| formula | system | functional | remark | indium-115 quadrupolar coupling C_Q [MHz] |
|---|---|---|---|---|
| InGaZnO$_{4}$ with an amorphous structure | In atom (bonded to 5 O; 3.43 Å from the defect) at interstitial H (charge -1; as H on metal; nearest metals Zn at 1.7 Å, Ga at 1.7 Å, Ga at 3.1 Å, In at 3.4 Å and In at 3.4 Å) | HSE06 on r2SCAN geometries | such values missed their lab check, which had only other elements; a learned potential made the glass; usually not the lowest form at this charge; includes a lasting rearrangement of the glass | 261 |